According to MS0, monoclinic PbZn3Se2Te2 (Cm) (remark: doubtful: it includes the strain energy of another functional's geometry) has a formation energy of -0.42 eV/atom.